Calculated properties

tetragonal SnSi2 in I4_1/amd, on the lattice of GeSi2 / SCAN / calculated bandgap: 0.00 eV